First-principles data

r²SCAN gives an O atom (bonded to 1 In, 1 Ga and 2 Zn; 3.08 Å from the defect) at an O vacancy (charge +2; the missing O was bonded to 2 In and 2 Zn; nearest metals Zn at 2.0 Å, In at 2.2 Å, In at 2.5 Å, Zn at 2.6 Å and Ga at 3.1 Å) in am-InGaZnO4 (remark: such values missed their lab check; a learned potential made the glass; includes a lasting rearrangement of the glass) a C_Q(¹⁷O) of 2.70 MHz and a quadrupolar asymmetry parameter η_Q of 0.48.